DFT results

r2SCAN+rVV10 gives the reaction O-GaMe2* + AcOH → O-GaMe(OAc)* + CH4 (co-reactant's ligand exchange; following O-H* + GaMe3 → O-GaMe2* + CH4; the grafted Ga is bonded to one O and one OH of the surface) on (101)-oriented alpha-cristobalite SiO$_{2}$ with a silanol number of 4.9 OH/nm2 (all single silanols) (A$_{cell}$ = 1.63 nm²) (remark: this method missed its lab check on barriers) an E(TS) − E(adsorbed reactants) of 0.73 eV, an energy of the activated complex with the isolated reactants taken as zero of -0.30 eV and a ΔE‡_rev (adsorbed products → TS) of 0.86 eV.